Simulation summary

We ran r²SCAN+rVV10 on rhombohedral Sn6CuPd in R-3 (remark: doubtful: it includes the strain energy of another functional's geometry) and found that its ΔE_f is 0.0 eV/atom.

When CaBeSbH in P3m1 is calculated with SevenNet-0 (machine-learned potential), the ΔE_f is -0.6 eV/atom.

We ran r²SCAN+SOC on tetragonal Ir3MoZr4 in I4/mmm (remark: doubtful: it includes the strain energy of another functional's geometry) and found that its ΔE_f is -0.8 eV/atom.

We ran LDA on trigonal Mg4S2SeTe in P3m1 and found that its ΔE_f is -1.2 eV/atom.

When MgCd2F6 in P-31m is calculated with LDA (remark: doubtful: it relaxed to a cell whose proportions differ from the given one's by over 8%), the ΔE_f is -3.0 eV/atom.

When TiRu2Ni in P4/mmm is calculated with rMS-RPBEl, the ΔE_f is -0.3 eV/atom.

We ran PET-OMAD-S (machine-learned potential) on monoclinic VZr3N in C2/m and found that its ΔE_f is -0.7 eV/atom.

We ran OFR2 on monoclinic C4H10N4Se2 in P2_1/c (remark: doubtful: it includes the strain energy of another functional's geometry) and found that its ΔE_f is -0.1 eV/atom.

When tetragonal SnPd5Ge in P4/mmm is calculated with PET-OMAD-S (machine-learned potential), the ΔE_f is -0.6 eV/atom.

We ran MACE-MPA-0 (machine-learned potential) on FePt3Co12 in P4/mmm and found that its ΔE_f is 0.0 eV/atom.

When hexagonal Co3Rh in P-6m2 is calculated with RPA@PBEsol (remark: doubtful: it includes the strain energy of another functional's geometry), the ΔE_f is 0.0 eV/atom.

We ran MACE-MPA-0 (machine-learned potential) on cubic CoTaGe in P-43m and found that its ΔE_f is -0.1 eV/atom.